First-principles data

r2SCAN-D4//rev-vdW-DF2 predicts that solid W(NtBu)2(py)2Cl2 (molecular crystal, space group Pna21, 4 formula units per primitive cell) (remark: the same calculation in rev-vdW-DF2 missed its lab check on differences between like compounds) has a static sublimation energy without vibrational contributions of 142.6 kJ mol⁻¹, an enthalpy of sublimation at 298 K, estimated as the static sublimation energy minus 2RT of 137.7 kJ mol⁻¹ and a van der Waals (D4) contribution to the static-lattice sublimation energy of 87.7 kJ mol⁻¹.
PBE0-D4//rev-vdW-DF2 predicts that solid Cu(C11H19O2)(C8H18Si2) (C11H19O2 has SMILES CC(C)CC(=O)C=C([O-])C(C)(C)C, C8H18Si2 has SMILES C[Si](C)(C)C#C[Si](C)(C)C) (molecular crystal, SG P21/c, 4 f.u./primitive cell) (remark: the same calculation in rev-vdW-DF2 missed its lab check on differences between like compounds) has a static sublimation energy without vibrational contributions of 126.9 kJ mol⁻¹, a ΔH_sub(298 K) of 123.0 kJ mol⁻¹ and a van der Waals (D4) contribution to the static-lattice sublimation energy of 153.9 kJ mol⁻¹.
rev-vdW-DF2 predicts that the Ru(C₅H₅)₂ crystal (crystalline molecular solid, Pnma symmetry, primitive-cell Z = 4) (remark: this method missed its lab check on differences between like compounds; this functional's sublimation energies depend on the pseudopotentials) has a static sublimation energy without vibrational contributions of 89.8 kJ mol⁻¹, a ΔH_sub(298 K) of 83.6 kJ mol⁻¹, an energy required to separate the crystal into isolated molecules frozen at their crystal geometry of 90.3 kJ mol⁻¹ and an energy change on relaxing an isolated molecule from its crystal geometry of -0.5 kJ mol⁻¹.
r2SCAN-D4//rev-vdW-DF2 predicts that the AsI₃ crystal (molecular crystal, SG R3̄, 2 f.u./primitive cell) (remark: the same calculation in rev-vdW-DF2 missed its lab check on differences between like compounds; the crystal's bond lengths may be wrong, to judge by measurements; the molecule's bonding changes as it leaves the crystal) has a static sublimation energy without vibrational contributions of 80.5 kJ mol⁻¹, a ΔH_sub(298 K) of 75.7 kJ mol⁻¹ and a van der Waals (D4) contribution to the static-lattice sublimation energy of 42.1 kJ mol⁻¹.
r2SCAN-D4//rev-vdW-DF2 predicts that solid Zr(C14H20OSi2)Br2 (C14H20OSi2 has SMILES C[Si](C)(O[Si](C)(C)[c-]1cccc1)[c-]1cccc1) (molecular crystal, space group P21/c, 4 formula units per primitive cell) (remark: the same calculation in rev-vdW-DF2 missed its lab check on differences between like compounds) has a static sublimation energy without vibrational contributions of 122.5 kJ mol⁻¹, an enthalpy of sublimation at 298 K, estimated as the static sublimation energy minus 2RT of 117.6 kJ mol⁻¹ and a van der Waals (D4) contribution to the static-lattice sublimation energy of 74.5 kJ mol⁻¹.
rev-vdW-DF2 gives the sublimation Ga2(tBu-dad)2H2(s) → Ga2(tBu-dad)2H2(g) (molecular crystal, space group P21/c, 2 formula units per primitive cell, an ordered model of a disordered crystal) (remark: this method missed its lab check on differences between like compounds; this functional's sublimation energies depend on the pseudopotentials) a static sublimation energy without vibrational contributions of 133.8 kJ mol⁻¹, an enthalpy of sublimation at 298 K, estimated as the static sublimation energy minus 2RT of 128.9 kJ mol⁻¹, an energy required to separate the crystal into isolated molecules frozen at their crystal geometry of 136.1 kJ mol⁻¹ and an energy change on relaxing an isolated molecule from its crystal geometry of -2.2 kJ mol⁻¹.
r2SCAN+rVV10//rev-vdW-DF2 predicts that the sublimation 1/2 Al2(C5H10N)2H4(s) → AlC5H12N(g) (C5H10N has SMILES C1CC[N-]CC1) (molecular crystal, SG P21/c, 2 f.u./primitive cell) (remark: the same calculation in rev-vdW-DF2 missed its lab check on differences between like compounds) has a static sublimation energy without vibrational contributions of 179.6 kJ mol⁻¹ and a ΔH_sub(298 K) of 173.1 kJ mol⁻¹.
r2SCAN-D4//rev-vdW-DF2 gives the sublimation Ga2(NHtBu)2Cl4(s) → Ga2(NHtBu)2Cl4(g) (molecular crystal, SG P21/c, 2 f.u./primitive cell) (remark: the same calculation in rev-vdW-DF2 missed its lab check on differences between like compounds) a static sublimation energy without vibrational contributions of 112.7 kJ mol⁻¹, a ΔH_sub(298 K) of 108.8 kJ mol⁻¹ and a van der Waals (D4) contribution to the static-lattice sublimation energy of 68.4 kJ mol⁻¹.
r2SCAN-D4//rev-vdW-DF2 predicts that solid Ga(C8H19Sb)(tBu)3 (C8H19Sb has SMILES C[CH2][Sb]([CH2]C)[C](C)(C)C) (molecular crystal, space group P21/c, 4 formula units per primitive cell) (remark: the same calculation in rev-vdW-DF2 missed its lab check on differences between like compounds) has a static sublimation energy without vibrational contributions of 111.4 kJ mol⁻¹, an enthalpy of sublimation at 298 K, estimated as the static sublimation energy minus 2RT of 106.5 kJ mol⁻¹ and a van der Waals (D4) contribution to the static-lattice sublimation energy of 80.6 kJ mol⁻¹.
r2SCAN+rVV10//rev-vdW-DF2 predicts that solid W(C5H4tBu)2O (molecular solid, space group: C2/c, formula units per primitive cell: 2, packing: hypothetical, from the Mo analog) (remark: the same calculation in rev-vdW-DF2 missed its lab check on differences between like compounds) has a static sublimation energy without vibrational contributions of 131.6 kJ mol⁻¹ and an enthalpy of sublimation at 298 K, estimated as the static sublimation energy minus 2RT of 126.6 kJ mol⁻¹.
PBE0-D4//rev-vdW-DF2 gives solid Al(CH2tBu)2(acac) (CH2tBu has SMILES CC(C)(C)[CH2-]) (molecular solid, space group: P1̄, formula units per primitive cell: 2, packing: hypothetical, from the In analog) (remark: the same calculation in rev-vdW-DF2 missed its lab check on differences between like compounds) a static sublimation energy without vibrational contributions of 95.1 kJ mol⁻¹, an enthalpy of sublimation at 298 K, estimated as the static sublimation energy minus 2RT of 90.1 kJ mol⁻¹ and a van der Waals (D4) contribution to the static-lattice sublimation energy of 106.3 kJ mol⁻¹.
rev-vdW-DF2 gives solid C12H27B (SMILES CC(C)(C)B(C(C)(C)C)C(C)(C)C) (molecular crystal, space group P63) (remark: this method missed its lab check on differences between like compounds; this functional's sublimation energies depend on the pseudopotentials) a static sublimation energy without vibrational contributions of 78.8 kJ mol⁻¹, a ΔH_sub(298 K) of 75.7 kJ mol⁻¹, an energy required to separate the crystal into isolated molecules frozen at their crystal geometry of 80.1 kJ mol⁻¹ and an energy change on relaxing an isolated molecule from its crystal geometry of -1.3 kJ mol⁻¹.
PBE0-D4//rev-vdW-DF2 gives solid Pd(C8H11O2)2 (C8H11O2 has SMILES CC(=O)C1=C([O-])CCCC1) (molecular solid, Pbca (No. 61), 4 formula units per unit cell) (remark: the same calculation in rev-vdW-DF2 missed its lab check on differences between like compounds) a static sublimation energy without vibrational contributions of 150.2 kJ mol⁻¹, an enthalpy of sublimation at 298 K, estimated as the static sublimation energy minus 2RT of 145.2 kJ mol⁻¹ and a van der Waals (D4) contribution to the static-lattice sublimation energy of 156.9 kJ mol⁻¹.
r2SCAN-D4//rev-vdW-DF2 predicts that solid Ir(C5Me5)(C6H6) (molecular crystal, SG P1̄, 4 f.u./primitive cell) (remark: the same calculation in rev-vdW-DF2 missed its lab check on differences between like compounds) has a static sublimation energy without vibrational contributions of 92.3 kJ mol⁻¹, an enthalpy of sublimation at 298 K, estimated as the static sublimation energy minus 2RT of 87.3 kJ mol⁻¹ and a van der Waals (D4) contribution to the static-lattice sublimation energy of 66.9 kJ mol⁻¹.
r2SCAN-D4//rev-vdW-DF2 predicts that the sublimation Ga2(C6H9F3NO)2(Me)4(s) → Ga2(C6H9F3NO)2(Me)4(g) (C6H9F3NO has SMILES CC(C)(C)N=C([O-])C(F)(F)F) (hypothetical molecular crystal built by substitution in the Al analogue's structure, P21/c, 2 f.u. in the primitive cell, crystallographic disorder replaced by an ordered arrangement) (remark: the same calculation in rev-vdW-DF2 missed its lab check on differences between like compounds) has a static sublimation energy without vibrational contributions of 111.5 kJ mol⁻¹, an enthalpy of sublimation at 298 K, estimated as the static sublimation energy minus 2RT of 106.5 kJ mol⁻¹ and a van der Waals (D4) contribution to the static-lattice sublimation energy of 80.7 kJ mol⁻¹.
rev-vdW-DF2 predicts that solid Al(C12H22N3)(Me)2 (C12H22N3 has SMILES CN(C)Cc1ccc(CNC(C)(C)C)[n-]1) (molecular crystal, space group P21/c, 4 formula units per primitive cell) (remark: this method missed its lab check on differences between like compounds; this functional's sublimation energies depend on the pseudopotentials) has a static sublimation energy without vibrational contributions of 130.4 kJ mol⁻¹, an enthalpy of sublimation at 298 K, estimated as the static sublimation energy minus 2RT of 125.4 kJ mol⁻¹, an energy required to separate the crystal into isolated molecules frozen at their crystal geometry of 136.5 kJ mol⁻¹ and an energy change on relaxing an isolated molecule from its crystal geometry of -6.2 kJ mol⁻¹.
PBE0-D4//rev-vdW-DF2 predicts that solid Mo(C11H14)(CO)3 (C11H14 has SMILES CC1Cc2ccccc2C1C) (molecular crystal, space group P212121, 4 formula units per primitive cell, hypothetical packing copied from the Cr analogue) (remark: the same calculation in rev-vdW-DF2 missed its lab check on differences between like compounds) has a static sublimation energy without vibrational contributions of 108.7 kJ mol⁻¹, an enthalpy of sublimation at 298 K, estimated as the static sublimation energy minus 2RT of 103.7 kJ mol⁻¹ and a van der Waals (D4) contribution to the static-lattice sublimation energy of 96.0 kJ mol⁻¹.
PBE0-D4//rev-vdW-DF2 predicts that solid Sc(C5Me5)(C4H14NSi2)2 (C4H14NSi2 has SMILES C[SiH](C)[N-][SiH](C)C) (molecular crystal, P1̄, Z = 2 (primitive cell), ordered model of the disordered structure) (remark: the same calculation in rev-vdW-DF2 missed its lab check on differences between like compounds) has a static sublimation energy without vibrational contributions of 116.3 kJ mol⁻¹, an enthalpy of sublimation at 298 K, estimated as the static sublimation energy minus 2RT of 111.4 kJ mol⁻¹ and a van der Waals (D4) contribution to the static-lattice sublimation energy of 137.8 kJ mol⁻¹.
r2SCAN+rVV10//rev-vdW-DF2 predicts that solid Rh(acac)(C2H4)2 (crystalline molecular solid, Pnma symmetry, primitive-cell Z = 4) (remark: the same calculation in rev-vdW-DF2 missed its lab check on differences between like compounds) has a static sublimation energy without vibrational contributions of 111.6 kJ mol⁻¹ and a ΔH_sub(298 K) of 106.7 kJ mol⁻¹.
rev-vdW-DF2 gives solid C4H11ClGe (SMILES [CH3][Ge]([CH3])([CH3])[CH2]Cl) (molecular crystal, space group Pna21, 4 formula units per primitive cell, hypothetical packing copied from the Si analogue) (remark: this method missed its lab check on differences between like compounds; this functional's sublimation energies depend on the pseudopotentials) a static sublimation energy without vibrational contributions of 60.3 kJ mol⁻¹, a ΔH_sub(298 K) of 55.1 kJ mol⁻¹, an energy required to separate the crystal into isolated molecules frozen at their crystal geometry of 61.5 kJ mol⁻¹ and an energy change on relaxing an isolated molecule from its crystal geometry of -1.3 kJ mol⁻¹.
r2SCAN-D4//rev-vdW-DF2 predicts that solid Ni(tmeda)(C8H4F3O2S)2 (C8H4F3O2S has SMILES O=C(C=C([O-])C(F)(F)F)c1cccs1) (molecular crystal, space group P21/c, 4 formula units per primitive cell) (remark: the same calculation in rev-vdW-DF2 missed its lab check on differences between like compounds) has a static sublimation energy without vibrational contributions of 150.9 kJ mol⁻¹, an enthalpy of sublimation at 298 K, estimated as the static sublimation energy minus 2RT of 145.9 kJ mol⁻¹ and a van der Waals (D4) contribution to the static-lattice sublimation energy of 93.6 kJ mol⁻¹.
rev-vdW-DF2 predicts that solid Ag(C10H22O5)(hfac) (C10H22O5 has SMILES COCCOCCOCCOCCOC) (molecular crystal, SG P21/c, 4 f.u./primitive cell) (remark: this method missed its lab check on differences between like compounds; this functional's sublimation energies depend on the pseudopotentials) has a static sublimation energy without vibrational contributions of 158.0 kJ mol⁻¹, an enthalpy of sublimation at 298 K, estimated as the static sublimation energy minus 2RT of 153.0 kJ mol⁻¹, an energy required to separate the crystal into isolated molecules frozen at their crystal geometry of 172.4 kJ mol⁻¹ and an energy change on relaxing an isolated molecule from its crystal geometry of -14.5 kJ mol⁻¹.
rev-vdW-DF2 gives solid Co(iPr-amd)2 (molecular crystal, C2/c, Z = 2 (primitive cell), ordered model of the disordered structure) (remark: this method missed its lab check on differences between like compounds; this functional's sublimation energies depend on the pseudopotentials) a static sublimation energy without vibrational contributions of 123.4 kJ mol⁻¹, a ΔH_sub(298 K) of 119.3 kJ mol⁻¹, an energy required to separate the crystal into isolated molecules frozen at their crystal geometry of 131.4 kJ mol⁻¹ and an energy change on relaxing an isolated molecule from its crystal geometry of -8.1 kJ mol⁻¹.
r2SCAN-D4//rev-vdW-DF2 gives solid Hf(C5H4tBu)2Cl2 (molecular crystal, space group P21, 2 formula units per primitive cell, hypothetical packing copied from the Ti analogue) (remark: the same calculation in rev-vdW-DF2 missed its lab check on differences between like compounds) a static sublimation energy without vibrational contributions of 119.6 kJ mol⁻¹, an enthalpy of sublimation at 298 K, estimated as the static sublimation energy minus 2RT of 114.6 kJ mol⁻¹ and a van der Waals (D4) contribution to the static-lattice sublimation energy of 72.9 kJ mol⁻¹.